- Li2PtSi2 (space group R-3m), wavelength: 633, thickness: 10: DFT-r2SCAN least plasma energy over polarisations 3.45 eV, reflectance at 633 nm 55 %, plasmonic quality −ε1/ε2 at 633 nm 0.00, lightness L* 77, redness a* 2, yellowness b* 5
- InTiSbO6 (space group P42nm), temperature: 300, bands: hse06, carriers: holes, doping: 19: phonons at Γ and the response to a field (r2SCAN) static permittivity, as AMSET was given it 22.8, polar phonon's effective energy 76 meV
- GeILa (space group P-3m1): r2SCAN+rVV10 density 5.78 g/cm³, cohesive energy 4.54 eV/atom, states at Fermi level 0.364 per eV per atom
- Cs2I6Zr (space group Fm-3m): r2SCAN+rVV10 net magnetic moment 0.0 μB per atom
- BaCrLaS4 (space group I4mm): r2SCAN+rVV10 density-of-states mass of the electrons 1.22 mₑ, electron mass in the lightest direction 0.35 mₑ, electrons' distance to the next band at their edge 0.74 eV, density-of-states mass of the holes 6.18 mₑ, hole mass in the lightest direction 1.10 mₑ, hole mass in the heaviest direction 2.98 mₑ
- AgBiO6Ti2 (space group I4mm): DFT-r2SCAN net magnetic moment 0.0 μB per atom
- BiInMoO6 (space group Pca21): DFT-r2SCAN largest longitudinal piezoelectric stress coefficient 2.27 C/m², largest longitudinal piezoelectric strain coefficient 17.9 pC/N, largest longitudinal piezoelectric voltage coefficient 68.3 mV m/N, largest piezoelectric shear coefficient 40.2 pC/N, hydrostatic piezoelectric coefficient 16.5 pC/N, largest coupling of a longitudinal thickness vibration 13.6 %
- Cu3Te2 (space group P4mm): r2SCAN+rVV10 volume 19 Å³ per atom